DFT results

- vacuum-separated Hf$_{0.5}$Zr$_{0.5}$O$_2$ (001) slab containing 8 cation planes and constructed from the non-centrosymmetric orthorhombic structure (space group Pca2_1), P ∥ c, alternating Hf/Zr planes, 1 × (OH⁻ on the P+ face, H⁺ on the P− face) adsorbed per 26 Å²: r2SCAN+rVV10 (remark: not checked against measurements; rough, as the bare film leaves this phase) E$_{ads}$ per charge pair put on the faces of the bare film by taking up H$_2$O (negative if favourable) -1.041 eV
- a free-standing (101) film of 5 cation layers cut from tetragonal (P42/nmc) HfO2, indexed on a 3.6 × 3.6 × 5.2 Å cell, with 2 × (O replaced by 2 F) on each face per 45 Å² cell: r2SCAN on r2SCAN+rVV10 geometries (remark: not checked against measurements; the bare film is only metastable; it may have no barrier to the lower form; only metastable) E(products) − E(reactants) per O replaced by 2 F when the clean slab reacts with HF and liberates H$_2$O -2.275 eV
- free-standing wurtzite (P6_3mc) AlN(0001) slab with 6 cation layers, 2×2 slab, positive and negative faces covered with OH⁻ and H⁺, respectively, at 2 per 33 Å² each: PBEsol on r2SCAN+rVV10 geometries (remark: not checked against measurements; unsure, as the film's gap is nearly or fully closed in r2SCAN+rVV10; includes the effect of the field from its faces' net charge; the bare film is only metastable) E$_{ads}$ per charge pair put on the faces of the bare film by taking up H$_2$O (negative if favourable) -5.664 eV
- vacuum-separated ZrO$_2$ (100) slab containing 6 cation planes and constructed from the non-centrosymmetric orthorhombic structure (space group Pca2_1), c as the polar axis, 1 O removed from each side per 26 Å² cell, 2 Cl added for every O removed: PBEsol on r2SCAN+rVV10 geometries (remark: not checked against measurements; the bare film is only metastable) E(products) − E(reactants) per O replaced by 2 Cl when the clean slab reacts with HCl and liberates H$_2$O -0.922 eV
- unsupported GaN(110) film (NaCl structure, Fm-3m, 10 cation layers), (2×2) surface cell of 50 Å², 3 H$_2$O adsorbed per side: one-shot HSE06 on r2SCAN+rVV10 orbitals and geometries (remark: the same calculation in r2SCAN+rVV10 missed its lab check; the film's outer layers changed phase; the bare film is only metastable) average adsorption energy E$_{ads}$ per H$_2$O molecule, referenced to the clean slab (negative if favourable) -3.672 eV
- free-standing θ-Al$_2$O$_3$(001) slab (C2/m) with 6 cation layers, Miller indices referred to a 11.8 × 2.9 × 5.6 Å cell, 2×1 surface cell, 2 H$_2$O adsorbed per 34 Å² cell on each surface: one-shot HSE06 on r2SCAN+rVV10 orbitals and geometries (remark: the same calculation in r2SCAN+rVV10 missed its lab check) average adsorption energy E$_{ads}$ per H$_2$O molecule, referenced to the clean slab (negative if favourable) -2.231 eV